First-principles data

Within r2SCAN meta-GGA, orthorhombic MoCrCoIr in Pmmm is found to have a N(E_F) of 0.81 per eV per atom.

Within r2SCAN meta-GGA, PtCrTiO6 in P42nm is found to have a N(E_F) of 0.031 per eV per atom.

Within r2SCAN+rVV10, rhombohedral Ti₅P₂Te₄ in R3̄m is found to have a N(E_F) of 0.34 per eV per atom.

Within r2SCAN meta-GGA, tetragonal Sr₅AuZn₂ in I4/mcm is found to have a N(E_F) of 0.78 per eV per atom.

tetragonal SrAg₂Zn₂ in I4/mmm was studied in r2SCAN meta-GGA, where its N(E_F) equals 0.45 per eV per atom.

orthorhombic Pd₆Au₅Sn in Immm was studied in r2SCAN meta-GGA, where its N(E_F) equals 0.25 per eV per atom.

tetragonal Y₄TiCo₅ in P4/mmm was studied in r2SCAN meta-GGA, where its N(E_F) equals 0.47 per eV per atom.

Within r2SCAN meta-GGA, tetragonal YbPd₅Ga₂ in I4/mmm is found to have a N(E_F) of 0.86 per eV per atom.

Within r2SCAN+rVV10, CaSb2P in P4mm is found to have a N(E_F) of 0.34 per eV per atom.

tetragonal Hf₄PdAl in I422 was studied in r2SCAN meta-GGA, where its N(E_F) equals 0.97 per eV per atom.

monoclinic Sc₄Rh₂Pt₃ in C2/m was studied in r2SCAN meta-GGA, where its N(E_F) equals 0.40 per eV per atom.

monoclinic FeNi₂PdPt in P2₁/m was studied in r2SCAN meta-GGA, where its N(E_F) equals 0.86 per eV per atom.

orthorhombic ZrTi₃Sb₂ in Pmc2₁ was studied in r2SCAN meta-GGA, where its N(E_F) equals 0.49 per eV per atom.

tetragonal La₂NiAl₇Ge₄ in P4̄2₁m was studied in r2SCAN meta-GGA, where its N(E_F) equals 0.23 per eV per atom.

La2Ag3InGa4 in P-4m2 was studied in r2SCAN meta-GGA, where its N(E_F) equals 0.38 per eV per atom.

Within r2SCAN meta-GGA, orthorhombic La₃YSn₂ in Ibam is found to have a N(E_F) of 0.69 per eV per atom.